Computed values

[DFT (r2SCAN)] a-InGaZnO (In:Ga:Zn = 1:1:2), O atom (bonded to 1 Ga and 2 Zn; 1.86 Å from the defect) at an O vacancy holding two H (charge +2; as one H on metal and a hydroxyl; the missing O was bonded to 2 In and 2 Zn; nearest metals Zn at 1.8 Å, In at 2.1 Å, In at 2.4 Å, Zn at 3.0 Å and Ga at 3.4 Å) (remark: not checked against measurements; a learned potential made the glass; without the cell's charged background, about 0.2 eV higher per unit of positive charge; with the core hole its sign may differ): initial-state O 1s binding-energy shift (relative to its element's mean in the defect-free film) = -0.35 eV, initial-state O 1s binding-energy shift (relative to the same atom without the defect) = 0.33 eV
[DFT (r2SCAN)] amorphous In-Zn oxide (In:Zn = 5:1), O atom (neighbours In at 2.17 Å (which has 6 O), In at 2.19 Å (5 O), In at 2.25 Å (5 O), In at 2.41 Å (6 O); 1.79 Å from the defect) at an O vacancy (charge +2; the missing O was bonded to 4 In; nearest metals In at 2.1 Å, In at 2.2 Å, In at 2.3 Å, In at 2.3 Å and In at 3.4 Å) (remark: not checked against measurements; a learned potential made the glass; includes a lasting rearrangement of the glass; without the cell's charged background, about 0.2 eV higher per unit of positive charge; with the core hole its sign may differ): initial-state O 1s binding-energy shift (relative to its element's mean in the defect-free film) = 0.64 eV, initial-state O 1s binding-energy shift (relative to the same atom without the defect) = 0.95 eV
[DFT (r2SCAN)] InGaZnO4 in a low-density amorphous state at 5.24 g/cm³, O atom (bonded to 2 In and 1 Ga; 2.53 Å from the defect) at an O vacancy (charge +2; the missing O was bonded to 2 In and 2 Zn; nearest metals In at 2.4 Å, Zn at 2.4 Å, Zn at 2.5 Å, In at 2.7 Å and Ga at 3.4 Å) (remark: not checked against measurements; a learned potential made the glass; without the cell's charged background, about 0.2 eV higher per unit of positive charge; with the core hole its sign may differ): initial-state O 1s binding-energy shift (relative to its element's mean in the defect-free film) = 0.15 eV, initial-state O 1s binding-energy shift (relative to the same atom without the defect) = 0.56 eV
[DFT (r2SCAN)] a-InGaZnO (In:Ga:Zn = 5:1:6), O atom (bonded to 2 In and 2 Zn; to 1 In and 2 Zn without the defect; 2.96 Å from the defect) at an O vacancy holding two H (charge 0; as two H on metals; the missing O was bonded to 2 In and 1 Ga; nearest metals Ga at 1.8 Å, In at 2.1 Å, Zn at 3.0 Å, In at 3.2 Å and Zn at 3.4 Å) (remark: not checked against measurements; a learned potential made the glass; includes a lasting rearrangement of the glass; with the core hole its sign may differ): initial-state O 1s binding-energy shift (relative to its element's mean in the defect-free film) = 0.18 eV, initial-state O 1s binding-energy shift (relative to the same atom without the defect) = -0.10 eV
[DFT (r2SCAN)] a-InGaZnO (In:Ga:Zn = 2:3:1), O atom (bonded to 1 In and 2 Ga; 3.58 Å from the defect) at interstitial H (charge +1; as a hydroxyl; nearest metals Ga at 2.4 Å, Ga at 2.5 Å, Ga at 2.8 Å, Ga at 2.8 Å and In at 3.2 Å) (remark: not checked against measurements; a learned potential made the glass; without the cell's charged background, about 0.2 eV higher per unit of positive charge; with the core hole its sign may differ): initial-state O 1s binding-energy shift (relative to its element's mean in the defect-free film) = -0.11 eV, initial-state O 1s binding-energy shift (relative to the same atom without the defect) = 0.14 eV
[DFT (r2SCAN)] a-InGaZnO (In:Ga:Zn = 10:1:1), O atom (bonded to 3 In and 1 Zn; 3.06 Å from the defect) at an O vacancy holding two H (charge 0; as two H on metals; the missing O was bonded to 4 In; nearest metals In at 2.1 Å, In at 2.2 Å, In at 2.3 Å, In at 2.3 Å and In at 3.4 Å) (remark: not checked against measurements; a learned potential made the glass; with the core hole its sign may differ): initial-state O 1s binding-energy shift (relative to its element's mean in the defect-free film) = 0.12 eV, initial-state O 1s binding-energy shift (relative to the same atom without the defect) = 0.02 eV
[DFT (r2SCAN)] a-InGaZnO (In:Ga:Zn = 2:1:1), O atom (neighbours Ga at 1.82 Å (which has 4 O), Zn at 2.02 Å (5 O), In at 2.14 Å (6 O); 2.63 Å from the defect) at an O vacancy holding one H (charge -1; as H on metal; the missing O was bonded to 1 In, 1 Ga and 1 Zn; nearest metals Zn at 1.9 Å, In at 2.2 Å, Ga at 2.4 Å, Ga at 3.0 Å and Ga at 3.4 Å) (remark: not checked against measurements; a learned potential made the glass; metals trap two of the electrons, and in HSE06 such forms are almost never as stable as charge +1; includes a lasting rearrangement of the glass; without the cell's charged background, about 0.2 eV higher per unit of positive charge; with the core hole its sign may differ): initial-state O 1s binding-energy shift (relative to its element's mean in the defect-free film) = -0.35 eV, initial-state O 1s binding-energy shift (relative to the same atom without the defect) = -0.53 eV
[DFT (r2SCAN)] a-InGaZnO (In:Ga:Zn = 4:2:3), O atom (bonded to 1 In and 2 Ga; 2.62 Å from the defect) at an O vacancy holding one H (charge -1; as H on metal; the missing O was bonded to 2 In and 2 Ga; nearest metals In at 1.5 Å, Zn at 1.7 Å, In at 2.3 Å, Ga at 2.8 Å and Ga at 3.7 Å) (remark: not checked against measurements; a learned potential made the glass; metals trap two of the electrons, and in HSE06 such forms are almost never as stable as charge +1; without the cell's charged background, about 0.2 eV higher per unit of positive charge; with the core hole its sign may differ): initial-state O 1s binding-energy shift (relative to its element's mean in the defect-free film) = 0.16 eV, initial-state O 1s binding-energy shift (relative to the same atom without the defect) = 0.06 eV
[DFT (r2SCAN)] amorphous In-Zn-O with In:Zn = 1:5, O atom (bonded to 1 In and 3 Zn; to 2 In and 3 Zn without the defect; 3.92 Å from the defect) at interstitial H (charge +1; as a hydroxyl; nearest metals Zn at 2.4 Å, Zn at 2.5 Å, Zn at 2.6 Å, Zn at 2.6 Å and Zn at 2.7 Å) (remark: not checked against measurements; a learned potential made the glass; includes a lasting rearrangement of the glass; without the cell's charged background, about 0.2 eV higher per unit of positive charge; with the core hole its sign may differ): initial-state O 1s binding-energy shift (relative to its element's mean in the defect-free film) = -0.20 eV, initial-state O 1s binding-energy shift (relative to the same atom without the defect) = -0.06 eV
[DFT (r2SCAN)] amorphous In-Ga-O with In:Ga = 3:1, O atom (bonded to 2 In and 2 Ga; to 1 In and 2 Ga without the defect; 2.63 Å from the defect) at an O vacancy holding one H (charge -1; as H on metal; the missing O was bonded to 1 In and 2 Ga; nearest metals Ga at 1.7 Å, Ga at 1.9 Å, In at 2.0 Å, In at 3.2 Å and Ga at 3.2 Å) (remark: not checked against measurements; a learned potential made the glass; it may ionize in a larger cell; metals trap two of the electrons, and in HSE06 such forms are almost never as stable as charge +1; without the cell's charged background, about 0.2 eV higher per unit of positive charge; with the core hole its sign may differ): initial-state O 1s binding-energy shift (relative to its element's mean in the defect-free film) = 0.43 eV, initial-state O 1s binding-energy shift (relative to the same atom without the defect) = 0.01 eV
[DFT (r2SCAN)] a-InGaZnO (In:Ga:Zn = 5:1:3), O atom (bonded to 3 In and 1 Zn; 3.77 Å from the defect) at an O vacancy holding one H (charge -1; as H on metal; the missing O was bonded to 1 Ga and 2 Zn; nearest metals In at 1.6 Å, In at 1.8 Å, Zn at 1.9 Å, Zn at 3.5 Å and In at 3.6 Å) (remark: not checked against measurements; a learned potential made the glass; it may ionize in a larger cell; metals trap two of the electrons, and in HSE06 such forms are almost never as stable as charge +1; without the cell's charged background, about 0.2 eV higher per unit of positive charge; with the core hole its sign may differ): initial-state O 1s binding-energy shift (relative to its element's mean in the defect-free film) = -0.16 eV, initial-state O 1s binding-energy shift (relative to the same atom without the defect) = -0.06 eV
[DFT (r2SCAN)] a-InGaZnO (In:Ga:Zn = 2:2:1), O atom (bonded to 3 In and 1 Zn; 3.22 Å from the defect) at interstitial H (charge -1; as H on metal; nearest metals Ga at 1.8 Å, Zn at 1.9 Å, In at 2.0 Å, Ga at 3.3 Å and Zn at 3.7 Å) (remark: not checked against measurements; a learned potential made the glass; usually not the lowest form at this charge; without the cell's charged background, about 0.2 eV higher per unit of positive charge; with the core hole its sign may differ): initial-state O 1s binding-energy shift (relative to its element's mean in the defect-free film) = -0.32 eV, initial-state O 1s binding-energy shift (relative to the same atom without the defect) = 0.26 eV
[DFT (r2SCAN)] amorphous In-Zn-O with In:Zn = 1:3, O atom (bonded to 1 In and 3 Zn; to 2 In and 2 Zn without the defect; 3.17 Å from the defect) at an O vacancy holding one H (charge -1; as H on metal; the missing O was bonded to 1 In and 3 Zn; nearest metals Zn at 2.0 Å, Zn at 2.1 Å, Zn at 2.4 Å, In at 2.5 Å and Zn at 3.1 Å) (remark: not checked against measurements; a learned potential made the glass; it may ionize in a larger cell; metals trap two of the electrons, and in HSE06 such forms are almost never as stable as charge +1; includes a lasting rearrangement of the glass; without the cell's charged background, about 0.2 eV higher per unit of positive charge; with the core hole its sign may differ): initial-state O 1s binding-energy shift (relative to its element's mean in the defect-free film) = -0.45 eV, initial-state O 1s binding-energy shift (relative to the same atom without the defect) = -0.32 eV